Calculated properties

| Compound | System | Functional | Remark | Result |
|---|---|---|---|---|
| Au-doped Σ19 (116)[1$\bar{1}$0] symmetric tilt grain boundary in bcc Mo | areal solute density 1/0.61 nm⁻² | r2SCAN | this method missed its lab check | segregation energy from a substitutional site in bulk Mo (negative if bound) (most stable site) -1.36 eV |
| reaction Al(Me-amd)(C2H5)2* → Al(C2H5)2* + Me-amd* on Al/Cu-terminated η2-CuAl(001) (axes b < c < a) | Me-amd: N,N'-dimethylacetamidinate | harmonic transition-state theory on rev-vdW-DF2 | this method missed its lab check on barriers | log10 of the forward rate constant in s⁻¹ (200 °C) 10.1; log10 of the forward rate constant in s⁻¹ (300 °C) 10.8; log10 of the forward rate constant in s⁻¹ (400 °C) 11.2; log10 of the backward rate constant in s⁻¹ (300 °C, per site at unit coverages) 7.0; log10 of the reaction probability per collision from the gas (300 °C) 0.0 |
| the gas-phase dissociation TeMe(NEt2)⁻ (in loosely held pieces) → Te(NEt2)⁻ + CH3 | - | ωB97M-V//ωB97X-D3(BJ) | not checked against measurements | dissociation energy at 0 K 0.80 eV |
| post-reactive complex for WH(O)F$_3$ + SiH$_4$ → WH$_2$(O)F$_2$ + SiH$_3$F (ligand exchange, gas phase) | singlet spin state | ωB97M-V//ωB97X-D3(BJ) | not checked against measurements | enthalpy at 298 K relative to the separated reactants -37.0 kJ/mol |